DFT results

Within DD-r2SCAN, a Be_Si-Mg_Si pair in 4H-SiC [P63mc, #186] (energetically preferred configuration in each charge state) (remark: the spin is unsure; not checked against measurements) is found to have a lowest principal value of the elastic dipole (positive if it expands the crystal) (charge -1, Fermi level at the valence band top) of 0.5 eV, a middle principal value of the elastic dipole (positive if it expands the crystal) (charge -1, Fermi level at the valence band top) of 9.4 eV and a highest principal value of the elastic dipole (positive if it expands the crystal) (charge -1, Fermi level at the valence band top) of 18.8 eV.
Within DFT-r2SCAN, a F_O-La_Al pair in α-Al2O3 (energetically preferred configuration in each charge state) (remark: not checked against measurements) is found to have a lowest principal value of the elastic dipole (positive if it expands the crystal) (charge -1, Fermi level at the valence band top) of 15.5 eV, a middle principal value of the elastic dipole (positive if it expands the crystal) (charge -1, Fermi level at the valence band top) of 45.0 eV and a highest principal value of the elastic dipole (positive if it expands the crystal) (charge -1, Fermi level at the valence band top) of 47.2 eV.